Computed values

Formula & Symmetry & Case & Functional & Remark & Conduction band minimum below the vacuum level [eV] \\
\hline
HfPtSe4 & - & two-dimensional structure & PBEsol & - & 4.58 \\
GaTe & R3m & sheet, 1 layer & HSE06@PBE & - & 3.48 \\
TiSiO4 & Cmmm & (100) surface, 6.3 Å film & LDA & - & 4.94 \\
zinc blende CuBr & - & (110) face, 15.8 Å slab & r2SCAN & doubtful: the cells may differ in a second way, such as a distortion that only some of them made, so their differences needn't come from the stated change & 4.01 \\